Simulation summary

According to r2SCAN meta-GGA, CaSrSiO4 in P2_1/m has an energy offset between the first and second valence bands of 0.26 eV.